First-principles data

| Crystal | Symmetry | Method | Result |
|---|---|---|---|
| RhNbHf$_2$ | P4/mmm, No. 123 | r2SCAN meta-GGA | energy width ΔE of the hyperbolic window 0.00 eV; average interband dielectric loss factor ε″ over the 800–2500 nm band 49 |
| Ga$_2$AuBaGe | I4mm, No. 107 | r2SCAN meta-GGA | average interband dielectric loss factor ε″ over the 800–2500 nm band 27 |